r²SCAN run on Ca2InRuO6 (space group C2/m) finished: maximum magnetic moment on an individual atom = 1.59 μB, saturation magnetisation μ_0M_s = 0.00 T, energy advantage of parallel spin alignment over the best alternative arrangement = -19 meV per magnetic atom